Calculated properties

Q: What does HSE06 hybrid DFT give for an N-vacancy defect near the interface of pseudomorphically strained Al0.5Ga0.5N on GaN(0001) (4.1 Å into Al0.5Ga0.5N off interface 2, where GaN presents its N face (000-1) to Al0.5Ga0.5N, 2×Al + 2×Ga coordination) (remark: one site in one model; a metastable level; this method missed its lab check)?
A: The energy of the +3/+2 transition level relative to the valence-band edge of GaN is 0.42 eV, the CTL (+3/+2) depth below the GaN CBM is 2.79 eV, the energy of the +3/+2 transition level relative to the valence-band edge of Al0.5Ga0.5N is 0.85 eV, the CTL (+3/+2) depth below the Al0.5Ga0.5N CBM is 3.30 eV, the energy of the +2/+1 transition level relative to the valence-band edge of GaN is 0.33 eV and the CTL (+2/+1) depth below the GaN CBM is 2.88 eV.

Task: estimate the HSE06 hybrid DFT result for interstitial O near the interface of SiO2 on the polar faces of GaN (0.2 Å into the GaN from interface 1, the Ga face, (0001), of GaN against SiO2, bonded to 4 Ga at charge +2, bonded to 3 Ga at charge -2) (remark: one site in one model; not converged with the cell's size; its depth differs with its charge; this method missed its lab check).
Answer: energy of the 0/-1 transition level relative to the valence-band edge of GaN 2.22 eV, CTL (0/-1) depth below the GaN CBM 0.99 eV, ε(0/-1) − E_VBM, a-SiO2 3.26 eV, energy from the 0/-1 transition level up to the amorphous SiO2 CBM 4.21 eV, energy of the -1/-2 transition level relative to the valence-band edge of GaN 2.66 eV and CTL (-1/-2) depth below the GaN CBM 0.55 eV

Q: What does HSE06 hybrid DFT give for interstitial H near the interface of HfO2 on GaN(0001) (1.0 Å into the amorphous HfO2 from interface 1, the Ga face, (0001), of GaN against HfO2, bonded to 1 O at charge +1, bonded to 2 Hf at charge -1) (remark: one site in one model; one charge is only metastable; the H stays a proton, with its electrons on the stack's own atoms; this method missed its lab check)?
A: The energy of the +1/0 transition level relative to the valence-band edge of GaN is 3.83 eV, the CTL (+1/0) depth below the GaN CBM is -0.62 eV, the ε(+1/0) − E_VBM, a-HfO2 is 4.83 eV and the energy from the +1/0 transition level up to the amorphous HfO2 CBM is 0.73 eV.

Task: estimate the HISS result for a near-interface Si dangling bond (3 × N back bonds) with SH added, Si3N4 on polar GaN faces (N-face (000-1) GaN/a-Si3N4 interface 2, 1.0 Å into the Si3N4) (remark: one site in one model; a metastable level in HSE06; a lower structure may be missing; the passivant also bonds to other atoms; a nearby site is lower; a lower state of another sort isn't counted; the same calculation in HSE06 missed its lab check).
Answer: energy of the +1/0 transition level relative to the valence-band edge of GaN 1.01 eV

Task: estimate the HISS result for a near-interface H_i at the GaN(0001)/Al2SiO5 interface (2.4 Å into the GaN from interface 2, the N face, (000-1), of GaN against Al2SiO5, bonded to 1 Ga + 1 N at charge +1, bonded to 2 Ga at charge -1) (remark: one site in one model; one charge is only metastable; the same calculation in HSE06 missed its lab check).
Answer: energy of the +1/0 transition level relative to the valence-band edge of GaN 5.29 eV

Task: estimate the HSE06 hybrid DFT result for C on Ga's site with added H near the interface of Al2O3 on GaN(0001) (Ga-face GaN(0001)/Al2O3, interface no. 1, 5.9 Å on the GaN side) (remark: one site in one model; the passivant doesn't stay bonded at the defect; this method missed its lab check).
Answer: energy of the +2/0 transition level relative to the valence-band edge of GaN 2.19 eV